{"formula": "SrMn2Bi2", "sg": "P-3m1", "case": "on the lattice of CaMn2Bi2", "xc": "SevenNet-0 (machine-learned potential)", "remark": "without LO-TO splitting", "top optical phonon [cm-1]": 162}
{"formula": "CdI2-type SiS2", "case": "+0.5% uniaxial strain along [11-20]", "xc": "BEEF-vdW", "computed smallest direct gap [eV]": 2.100}
{"formula": "Ga2Al3As3Sb2", "sg": "Imm2", "xc": "r2SCAN meta-GGA", "remark": "without LO-TO splitting", "top optical phonon [cm-1]": 369}
{"formula": "Cd3HgSTe3", "sg": "P3m1", "xc": "DFT (PBEsol)", "energy of formation [eV/atom]": -0.35}
{"formula": "BaPb4SnS6", "sg": "C2/m", "xc": "DFT (PBEsol)", "energy of formation [eV/atom]": -0.80}
{"formula": "RbLuS2", "sg": "P6_3/mmc", "xc": "HSE06 hybrid DFT", "remark": "without LO-TO splitting", "top optical phonon [cm-1]": 291}
{"formula": "ordered Zr0.5Ti0.5S2", "sg": "Imma", "xc": "SCAN", "remark": "doubtful: it includes the strain energy of another functional's geometry", "energy of mixing from TiS2 and ZrS2 in the Fd-3m structure [meV/atom]": 13.24}
{"formula": "MgP2O6", "sg": "C2/m", "case": "on the lattice of MgAs2O6", "xc": "DFT (PBEsol)", "lowest optical phonon at the zone centre (negative if imaginary) [cm⁻¹]": -414.6, "mean electronic relative permittivity": 2.853, "long-wavelength refractive index (mean over directions)": 1.689, "measured": "unstrained MgP2O6 (amorphous): refractive index 1.4974 (at 546.1 nm)"}
{"formula": "Pt3Ag2", "sg": "P-3m1", "xc": "MS0", "volume [Å³/atom]": 15.4}
{"formula": "RaSnF6", "sg": "R-3", "case": "at 3 GPa", "xc": "DFT (PBEsol)", "remark": "without LO-TO splitting", "top optical phonon [cm-1]": 561}
{"formula": "Ba3VSe5", "sg": "I4/mcm", "xc": "DFT (PBEsol)", "energy of formation [eV/atom]": -1.59}
{"formula": "Zn4SSeTe2", "sg": "Cm", "case": "+1.5% uniaxial strain along [010]", "xc": "DFT-LDA", "volume [Å³/atom]": 23.9}